First-principles data

Q: What does PET-OMat-S (machine-learned potential) give for the Au-Ga compound Au3Ga [No. 71]?
A: The volume per atom is 17.7 Å^3/atom.

Q: What does GAM give for strontium rhodium iron germanide (Sr2RhFeGe2) [No. 115]?
A: The volume per atom is 24.6 Å^3/atom.

Q: What does DFT-r2SCAN give for the Be-Zr-Ir-Al compound BeZrIrAl [No. 216]?
A: The volume per atom is 14.9 Å^3/atom.

Task: estimate the DFT-r2SCAN result for Sc4TiCd5 [P4/mmm] (-0.5% biaxial strain in the (110) plane) (remark: doubtful).
Answer: volume per atom 21.1 Å^3/atom